DFT results

Crystal	System	Method	Remark	log10(k_des/s⁻¹) at 200 °C	log10(k_des/s⁻¹) at 300 °C	log10(k_des/s⁻¹) at 400 °C
CHD* on Ru(0001)	chd: 1,3-cyclohexadiene	detailed balance with unit sticking on rev-vdW-DF2	this method missed its lab check on binding energies	-8.4	-3.8	-0.6
CO adsorbed on Si-terminated hexagonal MoSi2(10-11)	-	detailed balance with unit sticking on RPBE//rev-vdW-DF2	the same calculation in rev-vdW-DF2 missed its lab check on binding energies	6.4	8.0	9.1
cyclo[C(CH2CH3)CH2CH2CH2CH2CH](ads) on Mo(110)	-	detailed balance with unit sticking on rev-vdW-DF2	this method missed its lab check on binding energies	0.8	3.9	6.0